DFT results

[HSE06] alpha-Al2O3, Be substitutional on Al, charge +2, spin 3/2, about C3 symmetry, nucleus: Al with 6 O at 1.85 to 1.97 Å, 3.41 Å from the atom with the most spin, mean of 3 alike: ²⁷Al C_Q = 1.95 MHz, EFG asymmetry (V_xx − V_yy)/V_zz = 0.68, Voronoi atomic spin population ρ = 0.000 electrons, s-orbital spin population in the atom's PAW sphere = -0.001 electrons, integrated p spin density inside the atomic PAW sphere = -0.001 electrons
[HSE06] diamond cubic Si, H–Zn defect pair (H_i–Zn_Si), most favourable atomic arrangement for each defect charge: formation energy relative to the unstrained crystal at -1.5% hydrostatic volume strain, defect charge 0 = 96 meV, formation energy relative to the unstrained crystal at +1.5% hydrostatic volume strain, defect charge 0 = -99 meV, strain-induced shift in formation energy for the lowest-energy defect orientation, uniaxial stress along [110], -1% strain, q = 0 = -10 meV, strain-induced shift in formation energy for the lowest-energy defect orientation, uniaxial stress along [110], +1% strain, q = 0 = -73 meV
[r²SCAN] amorphous In-Ga-O with In:Ga = 2:1, In atom (with a share of the trapped electrons; neighbours O at 2.10, 2.21, 2.24, 2.29 and 2.37 Å; nearest metal Ga at 3.10 Å; 2.06 Å from the defect) at an O vacancy (charge 0; the missing O was bonded to 2 In and 1 Ga; nearest metals In at 1.9 Å, In at 2.1 Å, Ga at 2.2 Å, In at 3.6 Å and In at 3.6 Å) (remark: a learned potential made the glass; it may ionize in a larger cell): number of s electrons gained within the atom's sphere on introducing the defect = 0.07
[DD-r2SCAN] rutile GeO2 (P42/mnm, No. 136), As substitutional on Ge, total spin moment of 1 μB in the 0 charge state and 0 μB in the -1 charge state (remark: one charge is never the lowest (negative U); such values missed their lab check): vertical photoionisation energy for electron release from charge state -1 = 2.17 eV, vertical PL energy, valence band hole captured by the defect at q = -1 = 2.83 eV
[r²SCAN] F at the Σ11 (113)[1-10] symmetric tilt grain boundary in fcc Au, substituting on the most open Au site, one solute atom per 0.71 nm² (remark: this method missed its lab check): segregation energy relative to a substitutional site in bulk Au (negative = favorable segregation) = 0.09 eV
[r2SCAN+rVV10] α-cristobalite SiO2(101) with 4.9 single silanols per nm², band of the antisymmetric W-F stretch of F bonded to W (the lower in wavenumber of 2 such; one mode per cell) at the reacting site after the step O-SiMe3* + WF6 → O-WF5* + SiMe3F (earlier: SiMe3(NMe2) binds at O-H and loses NMe2 as HNMe2), 1.6 nm² cell (remark: the product may have lower forms): mean bond length ⟨r⟩ of the stretching bonds = 1.875 Å, Cartesian interatomic force constant along the bond = 22.3 eV/Å²
[rev-vdW-DF2] adsorbed P atom on NiAl(100) with Al termination, lowest-energy site at a coverage of 1.5 P/nm²: lowest of the three P normal-mode frequencies in a rigid host = 198 cm-1, vibrational wavenumber of P in the frozen host (intermediate mode of three) = 199 cm-1, vibrational wavenumber of P in the frozen host (highest of its three modes) = 229 cm-1
[RPBE + harmonic transition-state theory on rescaled r2SCAN geometries and vibrations] HfB2 (P6/mmm, No. 191), H_i migration, slowest axis [001], without tunneling correction (remark: not checked against measurements): log₁₀[D(100 °C)/(m² s⁻¹)] = -22.5, log₁₀[D(400 °C)/(m² s⁻¹)] = -15.0, log₁₀[D(800 °C)/(m² s⁻¹)] = -11.5, activation energy for diffusion from the Arrhenius slope at 400 °C = 1.24 eV, log10 of the diffusion pre-exponential factor D_0 (m²/s) at 400 °C = -5.7
[LAK on r2SCAN geometries] sulfur-doped GaAlAs2 (P-4m2) with [S_As] = 1.4×10²¹ cm⁻³ (6.25% of that sublattice), ordered alloy supercell, periodic charge-neutral doping, pristine r2SCAN lattice constants, SOC not included (remark: not checked against measurements): dopant-induced VB edge shift (host-core reference) = -0.129 eV, unfolded spectral weight of the valence band maximum = 94 %, percentage contribution of sulfur to the valence band maximum (VBM) = 1.9 %, change in CBM energy due to doping, with the host atom cores as reference = -0.147 eV, conduction-band-edge spectral weight after doping = 96 %, projection of the CBM state onto S = 3.3 %
[PW6B95-D3(BJ)//ωB97X-D3(BJ)] the gas-phase ligand exchange Co(CH2CHCH2)(CO)3 + SiH(CH3)3 → CoH(CO)3 + Si(CH2CHCH2)(CH3)3 (remark: not checked against measurements): H(TS) − H(separated reactants) at 298 K on the singlet (S = 0) surface = 133.7 kJ/mol
[RPBE ΔSCF on r2SCAN+rVV10 geometries] clean Cu(111) surface, surface Cu atom (bonded to 8 Cu, and to Al of the adsorbate; level with the adsorbate-free surface's top heavy atom; one of 3 alike) beside the adsorbed product of the step AlMe* → Al* + Me* (earlier: AlMe3 monomer dissociates at its bond to Me, then the fragment gives Me to the face), areal coverage of 1.14 per square nanometer (remark: its lab check passed, but had no case like this; the product may have lower forms): Cu 2p3/2 core-level binding energy (CLBE, Fermi-level reference, aligned to one measured peak) = 932.71 eV, Cu 2p3/2 chemical shift referenced to the substrate's own Cu 2p3/2 line = -0.10 eV
[rev-vdW-DF2] OH-terminated amorphous InGaZnO4 (6.9 OH nm⁻²), band of the antisymmetric N-C stretch of CH2 bonded to C and N (mixed with the rock of CH3 bonded to C; one mode per cell) at the reacting site before the step O-SiH2(NEt2)* + H2O → O-SiH2(OH)* + HNEt2 (earlier: SiH2(NEt2)2 binds at O-H and loses NEt2 as HNEt2), cell area 1.2 nm² (remark: not checked against measurements; one small patch, and a learned potential made the glass): infrared band strength per cell for out-of-plane polarisation = 6.0 km/mol